At the r2SCAN level, tetragonal Mo1 Nb1 Ru1 V1 [P4mm, tetragonal] shows a N_4d(EF) of Nb in states/(eV·Nb atom) of 0.33, a N_3d(EF) of V in states/(eV·V atom) of 0.50, a N_4d(EF) of Mo in states/(eV·Mo atom) of 0.22 and a N_4d(EF) of Ru in states/(eV·Ru atom) of 0.31.
At the r2SCAN level, hexagonal Ge1 Pt1 Sr1 [P-6m2, hexagonal] shows a N_4d(EF) of Sr in states/(eV·Sr atom) of 0.40, a N_5d(EF) of Pt in states/(eV·Pt atom) of 0.48, a N_4s(EF) of Ge in states/(eV·Ge atom) of 0.042 and a N_4p(EF) of Ge in states/(eV·Ge atom) of 1.06.
At the r2SCAN level, orthorhombic C1 Co2 Nd2 Si1 [Immm, orthorhombic] shows a N_5d(EF) of Nd in states/(eV·Nd atom) of 0.36, a N_3d(EF) of Co in states/(eV·Co atom) of 0.41, a N_3p(EF) of Si in states/(eV·Si atom) of 0.21 and a N_2p(EF) of C in states/(eV·C atom) of 0.18.
At the r2SCAN level, tetragonal Mn1 Pd1 Zn2 [I4/mmm, tetragonal] shows a N_3d(EF) of Mn in states/(eV·Mn atom) of 0.38, a N_4d(EF) of Pd in states/(eV·Pd atom) of 0.14 and a N_3d(EF) of Zn in states/(eV·Zn atom) of 0.007.